Calculated properties

CrCo3 [P4/mmm], neutral Co-on-Cr antisite, calculated in a cell of 32 atoms / r2SCAN (remark: doubtful) / density of states within about 0.4 eV of the Fermi energy 0.837 states/eV per atom / DOS spin polarization near E_F -31.74 % / net spin magnetic moment per cell 46.29 Bohr magnetons / maximum atom-resolved spin moment 2.561 Bohr magnetons
Ni3Au2In2 [R-3m] / MACE-MPA-0 (machine-learned potential) / shear modulus (VRH average) 25.63 GPa / E_Hill 71.48 GPa / elastic constant C11 166.9 GPa / elastic constant C12 119.2 GPa / elastic constant C13 73.00 GPa / elastic constant C33 161.3 GPa
LaRuIrP2(100) slab [P4/nmm], t_film = 8.4 Å / HSE06 (remark: doubtful: it includes the strain energy of another functional's geometry) / surface energy 1.6 J m-2
CuZnBi [F-43m], neutral Cu vacancy, 24-atom cell / r2SCAN / average nearest-neighbor outward relaxation at the defect site -0.037 Å / largest displacement of a host atom 0.289 Å
SnSb2Te4 [R-3m], substitutional Na on the Sb site, sublattice concentration 1/8 / HSE06 (remark: doubtful: it includes the strain energy of another functional's geometry) / energy of substitution -0.8 eV
Ni11AsSi4 [Ama2], far configuration / PBEsol / density of states within about 0.4 eV of the Fermi energy 0.671 states/eV per atom / pair interaction energy E_int (negative values indicate attraction) 0.265 eV
RhCo [I41/amd] / PBEsol+DMFT / max. long-lived d moment (PM state) 0.975 Bohr magnetons / instantaneous d-shell moment (maximum over sites) 1.730 Bohr magnetons / QP mass enhancement 2.271
RuPt4Cu2Al [P4/mmm], neutral Cu vacancy (next to 8 Pt and 4 Ru), calculated in a cell of 32 atoms / r²SCAN+D3(BJ) / density of states within about 0.4 eV of the Fermi energy 0.853 states/eV per atom
YHBrI, neutral Br vacancy in a sheet, calculated in a cell of 36 atoms / r2SCAN (remark: doubtful: differences from other cells or methods may come from unequal k-meshes, smearings or other settings) / maximum atom-resolved spin moment 0.061 Bohr magnetons
RuIr2NiAl4 [P4mm], neutral Ir vacancy (8-fold site), 32-atom cell / optB88-vdW / density of states within about 0.4 eV of the Fermi energy 0.310 states/eV per atom
GaB4P5 [Imm2], Si substituting for B (site 1 of 2), 1 in 12 / PET-MAD-S 1.6 (machine-learned potential) / energy of substitution 0.6 eV
Ti4MnAu3 [P4/mmm], neutral Ti-on-Au antisite (12-fold site), calculated in a cell of 32 atoms / PBEsol+DMFT / max. long-lived d moment (PM state) 0.414 Bohr magnetons / instantaneous d-shell moment (maximum over sites) 1.808 Bohr magnetons
CaMg2Rh [Cmcm], neutral Rh-on-Mg antisite, calculated in a cell of 32 atoms / MGGAC / density of states within about 0.4 eV of the Fermi energy 0.518 states/eV per atom
1T-TiSSe, sheet, 2 layers thick / rev-vdW-DF2 (remark: doubtful: the k-mesh, or the interpolation on it, may be too coarse) / density of states within about 0.2 eV of the Fermi energy 0.284 states/eV per atom
Mg2Cd3S4Te [R3m] / mBEEF (remark: doubtful: it includes the strain energy of another functional's geometry) / ΔE_f -1.0 eV per atom
ScSbS3 [P21/m], sheet, 1 layer / rev-vdW-DF2 / cleaving energy 0.3 J m-2
Rb2Cu2Mn2Te3S [C2] / r2SCAN (remark: not the ground state; doubtful) / m_h* (harmonic average over directions) 0.512 m_0
ScGaN2 [R-3m], neutral Sc vacancy, relative to the pure elements, supercell of 28 atoms / PBEsol (remark: doubtful) / E_form 8.6 eV
Mg2Ga3AlO8 [C2/m], neutral Ga vacancy (6-fold site), 28-atom cell / TASK / net spin magnetic moment per cell 3 Bohr magnetons / maximum atom-resolved spin moment 0.559 Bohr magnetons
RbF2 [I4/mmm], substitutional Cl on the F site, sublattice concentration 1/16 / PBEsol / energy of substitution 0.2 eV
Ga2Al2B3As7 [I-4m2], substitutional S on the As site (site 1 of 4), dopant: S, 7.14% / r2SCAN / net spin magnetic moment per cell 1 Bohr magnetons / maximum atom-resolved spin moment 0.342 Bohr magnetons
BaMnAs2O8(100) slab [C2/m], t_film = 12.1 Å / PBEsol (remark: not the ground state) / electron affinity χ 6.1 eV
stannite-type Cu2ZnGeTe4 / r²SCAN+SOC / calculated occupied-unoccupied gap 0.000 eV
SrScAs [P4/nmm], neutral As vacancy, 48-atom cell / r2SCAN / average nearest-neighbor outward relaxation at the defect site 0.002 Å / largest displacement of a host atom 0.082 Å
In5GaS8 [I-4], neutral Ga self-interstitial, calculated in a cell of 28 atoms / rev-vdW-DF2 / density of states within about 0.4 eV of the Fermi energy 0.170 states/eV per atom
PdHg(001) slab [P213], t_film = 13.0 Å / MS-PBEl / work function Φ 4.4 eV
In3AlSe6 [Cm], substitutional Hg on the In site (4-fold site), sublattice concentration 1/12 / r²SCAN+D3(BJ) (remark: doubtful) / net spin magnetic moment per cell 1 Bohr magnetons
CaY3 [P-6m2], substitutional Hf on the Y site (next to 12 Y), sublattice concentration 1/27 / r2SCAN / energy of substitution 0.5 eV
AcZnPO(100) slab [P4/nmm], t_film = 6.1 Å / r2SCAN / calculated min. direct gap 1.124 eV
AlSiS3 [P-31m] / r²SCAN+D3(BJ) / m_h* (harmonic average over directions) 1.329 m_0 / shear modulus (VRH average) 24.14 GPa / E_Hill 60.87 GPa / elastic constant C11 177.2 GPa / elastic constant C12 42.42 GPa / elastic constant C13 6.58 GPa
In2AlN3 [P63mc], substitutional Ga on the Al site, sublattice concentration 1/8 / optB88-vdW (remark: doubtful: it includes the strain energy of another functional's geometry) / energy of substitution 1.9 eV
orthorhombic MgSiN2 [Pna21], substitutional Au on the Si site, dopant: Au, 25% / r2SCAN (remark: doubtful: the moment doesn't fit the electron count, so bands are partly filled on this k-mesh) / net spin magnetic moment per cell 0.520 Bohr magnetons / maximum atom-resolved spin moment 0.117 Bohr magnetons